Ta-N bond-breaking reaction in wet etching of an oxidized tantalum nitride surface (modeled as the cluster TaO(OH)2-NHTaO(OH)2) by aqueous HF, 3 extra explicit H2O, [etchant] = 1 M, incoming ligand coordinates to the metal first
functional: PBE0-D3(BJ)/SMD//B3LYP-D4
remark: this method missed its lab check; the change with temperature is unreliable; the metal has fewer neighbors than in many solids, so may react far more easily than its film; the metal may hold too few waters; ωB97M-V's barriers on metals are below measured ones; forms with a further bridge, which can be much lower, were left out
lg(k/s⁻¹) per bond from Eyring theory at 80 °C and c(etchant) = 1 mol/L: 6.0

OH⁻ attack on an InF2(H2O)-OIn(OH)2(H2O) cluster representing In2O3 with In–O bond rupture in aqueous medium, reactants plus 3 explicit H2O, etchant conc. 1 M, hydrolysis route
functional: r²SCAN-D4/SMD//B3LYP-D4
remark: this method missed its lab check; the change with temperature is unreliable; the metal has fewer neighbors than in many solids, so may react far more easily than its film; the metal may hold too few waters; ωB97M-V's barriers on metals are below measured ones; forms with a further bridge, which can be much lower, were left out
lg(k/s⁻¹) per bond from Eyring theory at 80 °C and c(etchant) = 1 mol/L: 8.5

the aqueous cleavage of the Zr-O bond of ZrF3-OSi(OH)3 (a cluster model of a silicate of Zr) by H3PO4, 3 further explicit waters, etchant at 1 mol/L, a path on which the metal first binds the new group
functional: ωB97M-V/C-PCM//B3LYP-D4
remark: this method missed its lab check; the change with temperature is unreliable; the metal has fewer neighbors than in many solids, so may react far more easily than its film; the metal may hold too few waters; ωB97M-V's barriers on metals are below measured ones; forms with a further bridge, which can be much lower, were left out
lg(k/s⁻¹) per bond from Eyring theory at 80 °C and c(etchant) = 1 mol/L: 7.8
lg(k/s⁻¹) per bond from Eyring theory at 160 °C and c(etchant) = 1 mol/L: 8.8

Si–N bond-breaking step in the wet etching of SiCN (modeled by the Si(CH3)(NH2)2-NHSiH3 cluster) by aqueous HF with H3PO4, 3 extra explicit H2O, [preassociated etchant] = 1 M, associative mechanism
functional: PBE0-D3(BJ)/SMD//B3LYP-D4
remark: this method missed its lab check; the change with temperature is unreliable; probably overstates the barrier, as another protonated group would leave first; another of the molecules may react from a side branch more easily; ωB97M-V's Si-N barriers are far below those from measured etch rates
log10 k (Eyring, per bond, k in s⁻¹, 80 °C, 1 M preassociated etchant): 6.4
log10 k (Eyring, per bond, k in s⁻¹, 160 °C, 1 M preassociated etchant): 7.6